Calculated properties

Boltzmann equation in the hybrid HSE06, with Sr's mass set to 137.3 predicts that Gd$_{2}$SrO$_{4}$ [Pnma, orthorhombic] (temperature: 300, mass of: Sr, mass: 137.3) (remark: without scattering by spins) has a κ$_{L}$ along b at room temperature (BTE, HSE06, one element's mass modified) of 3.85 W/m-K and a lattice thermal conductivity along the c axis at room temperature (BTE, HSE06) with the atomic mass of one element altered of 1.60 W/m-K.
Boltzmann equation in the hybrid HSE06, with N's mass set to 56 predicts that GaHf$_{2}$N [P6$_{3}$/mmc, hexagonal] (temperature: 300, mass of: N, mass: 56.0) (remark: without scattering by electrons; metallic, and in good metals electrons carry most of the heat; the lattice part leaves out scattering by electrons, so may be too high) has a κ$_{L}$ along b at room temperature (BTE, HSE06, one element's mass modified) of 13.11 W/m-K and a lattice thermal conductivity along the c axis at room temperature (BTE, HSE06) with the atomic mass of one element altered of 9.39 W/m-K.
Boltzmann equation in the hybrid HSE06, with O's mass set to 32 gives vanadium monoxide [Pmmn, orthorhombic] (temperature: 300, mass of: O, mass: 32.0) (remark: without scattering by spins) a κ$_{L}$ along b at room temperature (BTE, HSE06, one element's mass modified) of 61.16 W/m-K and a lattice thermal conductivity along the c axis at room temperature (BTE, HSE06) with the atomic mass of one element altered of 52.41 W/m-K.
Boltzmann equation in the hybrid HSE06, with Cr's mass set to 69.7 predicts that β-chromic phosphate (temperature: 300, mass of: Cr, mass: 69.7) (remark: without scattering by spins) has a κ$_{L}$ along b at room temperature (BTE, HSE06, one element's mass modified) of 26.55 W/m-K and a lattice thermal conductivity along the c axis at room temperature (BTE, HSE06) with the atomic mass of one element altered of 24.78 W/m-K.
Boltzmann equation in the hybrid HSE06, with Ca's mass set to 6.9 gives VCaO$_{2}$ [R-3m, rhombohedral] (temperature: 300, mass of: Ca, mass: 6.9) (remark: without scattering by spins) a κ$_{L}$ along b at room temperature (BTE, HSE06, one element's mass modified) of 29.65 W/m-K and a lattice thermal conductivity along the c axis at room temperature (BTE, HSE06) with the atomic mass of one element altered of 24.15 W/m-K.